a V_As centre in the near-interface region of Al2O3 on cation-terminated In0.5Ga0.5As(001) (1.9 Å into the In0.5Ga0.5As from interface 2, the lower cation-terminated (001) face of In0.5Ga0.5As against Al2O3, at a site bonded to 2 Ga + 2 In) was studied in HISS (remark: one site in one model; a metastable level in HSE06; the defect moves or rebonds away from this site; the same calculation in HSE06 missed its lab check), where its Fermi level position above the In0.5Ga0.5As VBM where the stable charge state changes between +3 and +2 equals 0.55 eV.